B2CS (space group No. 160), -1.2% (11-20) biaxial strain
functional: revPBE
theoretical VBM–CBM gap: 0.88 eV

VMo2S6, two-dimensional crystal
functional: DFT (PBE)
net spin moment: 0.04 μ_B/atom

W2C (space group Pbcn), -0.8% uniaxial strain along [001]
functional: PET-OMat-S (machine-learned potential)
remark: without LO-TO splitting
highest-frequency Γ mode without LO–TO splitting: 715 cm⁻¹

LiNi2InF8 (space group No. 97)
functional: mBJ
net spin moment: 0.33 μ_B/atom

WMoSeTe3 (space group No. 156), +2.4% (0001) biaxial strain
functional: DFT-LDA
theoretical VBM–CBM gap: 0.22 eV

Ti3AlB (space group No. 221), -2.4% axial strain in the [110] direction
functional: SevenNet-0 (machine-learned potential)
E_strain: 2.747 meV atom⁻¹
uniaxial stress σ (positive in tension): -2.514 GPa

AlBN2 (space group No. 156), -2% (0001) biaxial strain
functional: PET-OMAD-S (machine-learned potential)
remark: without LO-TO splitting
highest-frequency Γ mode without LO–TO splitting: 1161 cm⁻¹

YAlN2 (space group No. 123), with the lattice vectors of ScAlN2
functional: DFT (PBEsol)
remark: without LO-TO splitting
highest-frequency Γ mode without LO–TO splitting: 776 cm⁻¹